Simulation summary

Within r2SCAN, Au on Si's site in 4H-SiC in P63mc (in its lowest form at each charge) (remark: not checked against measurements) is found to have a minimum principal component of the elastic dipole tensor, charge state +1, Fermi level at the valence band maximum (positive for expansion) of 8.0 eV, an intermediate principal value of the force dipole tensor (elastic dipole, positive for dilation of the crystal) in the +1 charge state, E$_F$ at the valence band top of 11.9 eV and a highest principal component of the elastic dipole tensor, P$_{max}$ (charge state +1, Fermi level at the valence band maximum, positive for expansion of the host) of 15.6 eV.
The $\mathrm{Mg_{Al}}$-$\mathrm{V_{N}}$ associate in wurtzite AlN in #186 (most favourable atomic arrangement for each defect charge) was studied in HSE06 (remark: not checked against measurements), where its minimum principal component of the elastic dipole tensor, charge state +1, Fermi level at the valence band maximum (positive for expansion) equals 6.1 eV, its intermediate principal value of the force dipole tensor (elastic dipole, positive for dilation of the crystal) in the +1 charge state, E$_F$ at the valence band top equals 7.1 eV and its highest principal component of the elastic dipole tensor, P$_{max}$ (charge state +1, Fermi level at the valence band maximum, positive for expansion of the host) equals 12.7 eV.
Within r2SCAN, O on F's site in CaF2 in Fm-3m (in its lowest form at each charge) (remark: the supercell may bias an open shell's anisotropy; not checked against measurements) is found to have an algebraically smallest eigenvalue of P$_{ij}$, the elastic dipole tensor, in the 0 charge state (positive if the crystal expands) of -1.8 eV, an intermediate eigenvalue of the elastic dipole tensor in charge state 0 (positive for lattice expansion) of 2.7 eV and a maximum eigenvalue of the elastic dipole tensor P$_{ij}$ for q = 0 (positive = expansive) of 2.7 eV.
Within PBEsol, the $\mathrm{He_{i}}$ defect in HfZrO$_4$ in #7 (atomically ordered alloy, minimum-energy site along the migration pathway) (remark: a rival form or path lies close; not checked against measurements) is found to have an algebraically smallest eigenvalue of P$_{ij}$, the elastic dipole tensor, in the 0 charge state (positive if the crystal expands) of 4.0 eV, an intermediate eigenvalue of the elastic dipole tensor in charge state 0 (positive for lattice expansion) of 5.8 eV and a maximum eigenvalue of the elastic dipole tensor P$_{ij}$ for q = 0 (positive = expansive) of 7.2 eV.
Within HSEsol, the $\mathrm{V_{Al}}$-$\mathrm{V_{O}}$ associate in alpha-Al$_2$O$_3$ (most favourable atomic arrangement for each defect charge) (remark: the supercell may bias an open shell's anisotropy; not checked against measurements) is found to have a minimum principal component of the elastic dipole tensor, charge state +1, Fermi level at the valence band maximum (positive for expansion) of 1.3 eV, an intermediate principal value of the force dipole tensor (elastic dipole, positive for dilation of the crystal) in the +1 charge state, E$_F$ at the valence band top of 6.6 eV and a highest principal component of the elastic dipole tensor, P$_{max}$ (charge state +1, Fermi level at the valence band maximum, positive for expansion of the host) of 13.5 eV.
The $\mathrm{Sb_{In}}$ defect in bixbyite In$_2$O$_3$ in #206 (most favourable atomic arrangement for each defect charge) was studied in DD-r2SCAN (remark: not checked against measurements), where its minimum principal component of the elastic dipole tensor, charge state +2, Fermi level at the valence band maximum (positive for expansion) equals -3.2 eV, its intermediate principal value of the force dipole tensor (elastic dipole, positive for dilation of the crystal) in the +2 charge state, E$_F$ at the valence band top equals -3.2 eV and its highest principal component of the elastic dipole tensor, P$_{max}$ (charge state +2, Fermi level at the valence band maximum, positive for expansion of the host) equals 1.6 eV.
The $\mathrm{Rh_{i}}$ defect in β-Si$_3$N$_4$ in #176 (most favourable atomic arrangement for each defect charge) was studied in r2SCAN (remark: the supercell may bias an open shell's anisotropy; not checked against measurements), where its minimum principal component of the elastic dipole tensor, charge state +1, Fermi level at the valence band maximum (positive for expansion) equals 4.7 eV, its intermediate principal value of the force dipole tensor (elastic dipole, positive for dilation of the crystal) in the +1 charge state, E$_F$ at the valence band top equals 5.0 eV and its highest principal component of the elastic dipole tensor, P$_{max}$ (charge state +1, Fermi level at the valence band maximum, positive for expansion of the host) equals 5.0 eV.
Within PBEsol, the $\mathrm{H_{i}}$ defect in monoclinic HfO$_2$ (in the lowest-lying minimum on its diffusion path) (remark: a rival form or path lies close; not checked against measurements) is found to have a minimum principal component of the elastic dipole tensor, charge state +1, Fermi level at the valence band maximum (positive for expansion) of -2.5 eV, an intermediate principal value of the force dipole tensor (elastic dipole, positive for dilation of the crystal) in the +1 charge state, E$_F$ at the valence band top of -0.1 eV and a highest principal component of the elastic dipole tensor, P$_{max}$ (charge state +1, Fermi level at the valence band maximum, positive for expansion of the host) of 4.5 eV.
The $\mathrm{C_{O}}$ defect in quartz (SiO$_2$) in #154 (most favourable atomic arrangement for each defect charge) was studied in DD-r2SCAN (remark: the supercell may bias an open shell's anisotropy; not checked against measurements), where its algebraically smallest eigenvalue of P$_{ij}$, the elastic dipole tensor, in the 0 charge state (positive if the crystal expands) equals -0.4 eV, its intermediate eigenvalue of the elastic dipole tensor in charge state 0 (positive for lattice expansion) equals 1.1 eV and its maximum eigenvalue of the elastic dipole tensor P$_{ij}$ for q = 0 (positive = expansive) equals 7.3 eV.
Within HSE06, the $\mathrm{Al_{Si}}$-$\mathrm{In_{Si}}$ associate in diamond cubic Si in #227 (most favourable atomic arrangement for each defect charge) is found to have a minimum principal component of the elastic dipole tensor, charge state -1, Fermi level at the valence band maximum (positive for expansion) of 4.9 eV, an intermediate principal value of the force dipole tensor (elastic dipole, positive for dilation of the crystal) in the -1 charge state, E$_F$ at the valence band top of 13.0 eV and a highest principal component of the elastic dipole tensor, P$_{max}$ (charge state -1, Fermi level at the valence band maximum, positive for expansion of the host) of 13.0 eV.
Within DD-r2SCAN, a vacancy of Ga next to interstitial H in beta-Ga2O3 in C2/m (in its lowest form at each charge) (remark: not checked against measurements) is found to have a minimum principal component of the elastic dipole tensor, charge state -2, Fermi level at the valence band maximum (positive for expansion) of -14.5 eV, an intermediate principal value of the force dipole tensor (elastic dipole, positive for dilation of the crystal) in the -2 charge state, E$_F$ at the valence band top of 3.9 eV and a highest principal component of the elastic dipole tensor, P$_{max}$ (charge state -2, Fermi level at the valence band maximum, positive for expansion of the host) of 7.1 eV.
Within HSE06, the $\mathrm{P_{N}}$-$\mathrm{H_{i}}$ associate in wurtzite GaN in #186 (most favourable atomic arrangement for each defect charge) (remark: not checked against measurements) is found to have a minimum principal component of the elastic dipole tensor, charge state +1, Fermi level at the valence band maximum (positive for expansion) of 20.5 eV, an intermediate principal value of the force dipole tensor (elastic dipole, positive for dilation of the crystal) in the +1 charge state, E$_F$ at the valence band top of 25.4 eV and a highest principal component of the elastic dipole tensor, P$_{max}$ (charge state +1, Fermi level at the valence band maximum, positive for expansion of the host) of 30.8 eV.
Within r2SCAN, Li on Ti's site in C54 TiSi2 in Fddd (remark: not checked against measurements) is found to have a lowest principal elastic dipole moment (positive sign: defect expands the lattice) of -2.2 eV, an intermediate eigenvalue of the elastic dipole tensor (positive for lattice expansion) of 1.2 eV and an elastic dipole tensor, max. principal value (> 0 for expansion) of 4.2 eV.
Within r2SCAN, the $\mathrm{V_{Zn}}$-$\mathrm{V_{Zn}}$ associate in InGaZnO$_4$ in #10 (cations ordered, energetically most favourable configuration at each charge) (remark: the supercell may bias an open shell's anisotropy; not checked against measurements) is found to have a minimum principal component of the elastic dipole tensor, charge state -1, Fermi level at the valence band maximum (positive for expansion) of -8.8 eV, an intermediate principal value of the force dipole tensor (elastic dipole, positive for dilation of the crystal) in the -1 charge state, E$_F$ at the valence band top of 4.0 eV and a highest principal component of the elastic dipole tensor, P$_{max}$ (charge state -1, Fermi level at the valence band maximum, positive for expansion of the host) of 4.3 eV.
The $\mathrm{N_{i}}$ defect in hexagonal La$_2$O$_3$ in #164 (in the lowest-lying minimum on its diffusion path) was studied in r2SCAN (remark: not checked against measurements), where its minimum principal component of the elastic dipole tensor, charge state +3, Fermi level at the valence band maximum (positive for expansion) equals 5.9 eV, its intermediate principal value of the force dipole tensor (elastic dipole, positive for dilation of the crystal) in the +3 charge state, E$_F$ at the valence band top equals 5.9 eV and its highest principal component of the elastic dipole tensor, P$_{max}$ (charge state +3, Fermi level at the valence band maximum, positive for expansion of the host) equals 19.4 eV.
Within HSE06, the $\mathrm{H_{i}}$-$\mathrm{H_{i}}$ associate in rhombohedral LaAlO$_3$ in #167 (most favourable atomic arrangement for each defect charge) (remark: rough, as the host's stress is far from linear; not checked against measurements) is found to have a minimum principal component of the elastic dipole tensor, charge state +2, Fermi level at the valence band maximum (positive for expansion) of 3.8 eV, an intermediate principal value of the force dipole tensor (elastic dipole, positive for dilation of the crystal) in the +2 charge state, E$_F$ at the valence band top of 6.9 eV and a highest principal component of the elastic dipole tensor, P$_{max}$ (charge state +2, Fermi level at the valence band maximum, positive for expansion of the host) of 19.8 eV.
The $\mathrm{Ba_{Zr}}$ defect in monoclinic ZrO$_2$ in #14 (most favourable atomic arrangement for each defect charge) was studied in HSE06 (remark: not checked against measurements), where its minimum principal component of the elastic dipole tensor, charge state -2, Fermi level at the valence band maximum (positive for expansion) equals 15.4 eV, its intermediate principal value of the force dipole tensor (elastic dipole, positive for dilation of the crystal) in the -2 charge state, E$_F$ at the valence band top equals 27.2 eV and its highest principal component of the elastic dipole tensor, P$_{max}$ (charge state -2, Fermi level at the valence band maximum, positive for expansion of the host) equals 36.3 eV.
Within DD-r2SCAN, the $\mathrm{H_{i}}$-$\mathrm{H_{i}}$ associate in zinc-blende BN (most favourable atomic arrangement for each defect charge) (remark: the pair may not be bound; not checked against measurements) is found to have a minimum principal component of the elastic dipole tensor, charge state +2, Fermi level at the valence band maximum (positive for expansion) of 11.4 eV, an intermediate principal value of the force dipole tensor (elastic dipole, positive for dilation of the crystal) in the +2 charge state, E$_F$ at the valence band top of 21.7 eV and a highest principal component of the elastic dipole tensor, P$_{max}$ (charge state +2, Fermi level at the valence band maximum, positive for expansion of the host) of 28.9 eV.